First-principles data

crystal & symmetry & case & experiment & theory & remark & specific surface energy [J/m2] \\
\hline
C54 TiSi2(010) & - & 10.2 Å film & - & DFT-PBE & doubtful: it includes the strain energy of another functional's geometry & 1.90 \\
TiAl2(010) & Cmmm, no. 65 & 18.2 Å film & - & DFT-r2SCAN & doubtful: it includes the strain energy of another functional's geometry & 1.70 \\
CaI2(001) & Pnnm, no. 58 & 6.8 Å film & - & DFT-r2SCAN & - & 0.32 \\
β-Mn2V2O7(010) & - & 4.3 Å film & - & DFT-r2SCAN & - & 0.83 \\
CdMnZnTe3(010) & Imm2, no. 44 & 4.4 Å film & - & PW91+U & doubtful: it includes the strain energy of another functional's geometry & 0.20 \\
KSbS2 & C2/c & (001) surface, 5.8 Å film & - & DFT (LDA) & - & 0.26 \\
InGa2N3(100) & Cmc2_1, no. 36 & 5.0 Å film & - & DFT-PBEsol & - & 1.80 \\
face-centered cubic Sn(110) & - & 3.4 Å film & Sn (I41/amd): mean surface energy = 0.673 J/m² (at melting point, in vacuum, zero creep) & BLYP & doubtful: it includes the strain energy of another functional's geometry & 0.12 \\
MgCu3(11-20) & R-3m, no. 166 & 5.4 Å film & - & revPBE & doubtful: it includes the strain energy of another functional's geometry & 1.12 \\
La3Pb7 & Cmmm & (100) surface, 4.8 Å film & - & DFT-PBEsol & - & 0.82 \\
PtNiSi2(100) & Pmn2_1, no. 31 & 5.2 Å film & - & SevenNet-0 (machine-learned potential) & - & 1.06 \\
SrCd2Sb2(11-20) & P-3m1, no. 164 & 9.4 Å film & - & PET-MAD-S 1.6 (machine-learned potential) & - & 0.56 \\
ThRh2(10-10) & P6_3/mmc, no. 194 & 4.0 Å film & - & DFT-PBEsol & - & 1.69 \\
HfWO4(010) & Cmmm, no. 65 & 10.5 Å film & - & DFT (LDA) & doubtful: it includes the strain energy of another functional's geometry & 1.13 \\
ordered Hf0.2Zr0.8N(001) & I4/m, no. 87 & 6.8 Å film & - & PET-OMat-S (machine-learned potential) & - & 1.15 \\
HfSiO4 & Cmmm & (010) surface, 9.7 Å film & - & PET-OMAD-S+D3(BJ) (machine-learned potential) & - & 1.96 \\
NiCuAl2 & P4/mmm & (110) surface, 8.2 Å film & - & PET-OMat-S (machine-learned potential) & - & 1.26 \\
GaAlSb2 & R3m & (11-20) surface, 8.8 Å film & - & PBEsol+D3 & doubtful: it includes the strain energy of another functional's geometry & 0.75 \\
MoC(110) & F-43m, no. 216 & 9.9 Å film & - & PET-OMat-S (machine-learned potential) & - & 1.44 \\
Ta2CAl(11-20) & R-3m, no. 166 & 4.6 Å film & - & DFT-PBEsol & - & 2.77 \\
InGaAlAs3(010) & Imm2, no. 44 & 6.2 Å film & - & DFT-PBEsol & - & 0.71 \\
Y4AgHg2In & R-3m & (11-20) surface, 10.3 Å film & - & DFT (LDA) & doubtful: it includes the strain energy of another functional's geometry & 1.32 \\
Cd3S2Te(11-20) & P-3m1, no. 164 & 6.0 Å film & - & rev-vdW-DF2 & doubtful: it includes the strain energy of another functional's geometry & 0.71 \\
Ga2AlSb3 & Imm2 & (100) surface, 6.5 Å film & - & optB88-vdW & doubtful: it includes the strain energy of another functional's geometry & 0.64 \\